{"formula": "Cu₃AsS₄", "sg": "P-43m", "xc": "r2SCAN", "ΔE_f [eV per atom]": -0.29, "experiment": "Cu3AsS4 (phase not stated): formation enthalpy -172.2 kJ/mol (298 K, EMF)"}
{"formula": "B₂CS", "sg": "I-42d", "xc": "r2SCAN", "ΔE_f [eV per atom]": -0.26}